First-principles data

With DFT-PBEsol, we obtain for GaAlNP (P3m1) (external pressure of 1.5 GPa) a lowest zone-center optical phonon frequency (negative if imaginary) of 107.8 cm^-1.

With DFT (LDA), we obtain for BaCd2S3 (Immm) a lowest zone-center optical phonon frequency (negative if imaginary) of -121.0 cm^-1.

Calculations on CsCuAlF6 (C2) with SevenNet-0 (machine-learned potential) yield a lowest zone-center optical phonon frequency (negative if imaginary) of 54.58 cm^-1.

Calculations on MgHg₂ZnTe₄ (P3m1) with PET-OMat-S (machine-learned potential) yield a lowest zone-center optical phonon frequency (negative if imaginary) of 19.86 cm^-1.

Calculations on In2BSb3 (I-4m2) with PET-OMAD-S (machine-learned potential) yield a lowest zone-center optical phonon frequency (negative if imaginary) of 36.38 cm^-1.

Calculations on TeO₃ (R3̄c) with DFT-r2SCAN yield a lowest zone-center optical phonon frequency (negative if imaginary) of 228.9 cm^-1, a mean κ_lat (T = 300 K) of 59.93 W m⁻¹ K⁻¹, a κph(300 K) perpendicular to the c axis of 51.07 W m⁻¹ K⁻¹, a c-axis κ_lat at 300 K of 77.64 W m⁻¹ K⁻¹ and an average κL at 300 K (isotopically pure) of 62.24 W m⁻¹ K⁻¹.

With rVV10, we obtain for Be₂F₃I (Cm) a lowest zone-center optical phonon frequency (negative if imaginary) of 50.55 cm^-1.

Calculations on Ge3Si (Pmma) (+3% biaxial strain in the (010) plane, other dimensions held) with rVV10 yield a lowest zone-center optical phonon frequency (negative if imaginary) of 66.82 cm^-1.

With GFN1-xTB (tight binding), we obtain for Si₄GeSn₃ (Cmm2) (remark: doubtful: this method may have relaxed the cell to another structure than the given one) a lowest zone-center optical phonon frequency (negative if imaginary) of 31.89 cm^-1.

With DFT-r2SCAN, we obtain for HfZr3Au2 (P4mm) a lowest zone-center optical phonon frequency (negative if imaginary) of 58.84 cm^-1.

With DFT-PBEsol, we obtain for Sc₃ZnAl₂ (P4/mmm) a lowest zone-center optical phonon frequency (negative if imaginary) of 118.2 cm^-1, a phonon-induced electrical resistivity parallel to the basal plane at 300 K of 20.43 micro-ohm cm, a phonon-limited resistivity along the c axis at 300 K of 30.63 micro-ohm cm, an electron-phonon mass enhancement parameter λ of 0.187 and an electron mean free path at 300 K of 8.705 nm.

Calculations on PbSnAs₂ (I4̄2d) (in the unit cell of CdSnAs₂) with PET-OMat-S (machine-learned potential) yield a lowest zone-center optical phonon frequency (negative if imaginary) of -35.38 cm^-1.